First-principles data

crystal	case	theory	remark	potential energy change ΔE$_{pot}$ from the resting slab and far-off projectile [eV]
clean Cu(111)	one impact of a neutral 15 eV Ar atom, incident along the normal, aimed at a point 0.1 Å from the middle of the widest gap between the top atoms, on a line that passes 1.36 Å from Cu at the top and 1.47 Å from Cu at the top, slab at 0 K, at the moment of the greatest force on the projectile	r2SCAN	not checked against measurements; one trajectory, not a mean	9.30
Si(100)-(2×1), with one F on each dimer atom	one impact of a neutral 25 eV H atom, incident along the normal, on a line that passes 1.31 Å from Si 2.5 Å below the top and 0.63 Å from Si 3.9 Å below the top, slab at 0 K, at the moment of the greatest force on the projectile	r²SCAN+rVV10 on r²SCAN geometries	not checked against measurements; one trajectory, not a mean	18.44
clean W(100)	one impact of a neutral 15 eV He atom, incident along the normal, on a line that passes 1.81 Å from W at the top and 1.89 Å from W at the top, slab at 0 K, at the moment of the greatest force on the projectile	r²SCAN+rVV10 on r²SCAN geometries	not checked against measurements; one trajectory, not a mean	11.87
rearranged form of amorphous SiO2 with F	one impact of a neutral 25 eV Ar atom, incident along the normal, on a line that passes 0.81 Å from F at the top and 1.47 Å from Si 1.3 Å below the top, slab at 0 K, at the moment of the greatest force on the projectile	r2SCAN	not checked against measurements; one trajectory, not a mean; a learned potential made the glass	8.11
clean Pt(111)	one impact of a neutral 4 eV Xe atom, θ$_i$ = 45° from the normal, impact parameters b$_1$ = 1.84 Å and b$_2$ = 1.91 Å (both top-layer Pt), T$_s$ = 0 K, at F$_{max}$ on the projectile	PBEsol on r²SCAN geometries	not checked against measurements; one trajectory, not a mean	0.96
clean monoclinic HfO$_2$($\bar{1}$11) surface	one impact of a neutral 25 eV Ar atom, incident along the normal, aimed at a point 0.1 Å from the highest Hf atom, on a line that passes 1.69 Å from O at the top and 0.10 Å from Hf 0.9 Å below the top, slab at 0 K, at the moment of the greatest force on the projectile	r²SCAN+rVV10 on r²SCAN geometries	not checked against measurements; one trajectory, not a mean	20.46
clean Mo(110)	one impact of a neutral 5 eV H atom, incident along the normal, on a line that passes 0.87 Å from Mo at the top and 0.84 Å from Mo 2.1 Å below the top, slab at 0 K, at the moment of the greatest force on the projectile	PBEsol on r²SCAN geometries	not checked against measurements; one trajectory, not a mean; leaves out the loss to the electrons, which may be larger	1.00
single layer of MoS$_2$	one impact of a neutral 25 eV Ar atom, incident along the normal, aimed at a point 0.1 Å from the highest Mo atom, on a line that passes 1.77 Å from S at the top and 1.80 Å from S at the top, slab at 0 K, at the moment of the greatest force on the projectile	r2SCAN	not checked against measurements; one trajectory, not a mean	17.53